Computed values

AlN in the flat-layer P6_3/mmc-type hexagonal structure (planarity imposed), with In on 4.17% and Lu on 4.17% of cation sites, stress-free, one quasi-random Al44In2Lu2N48 cell
functional: PBEsol
remark: not checked against measurements
ΔE relative to wurtzite: 197.5 meV per formula unit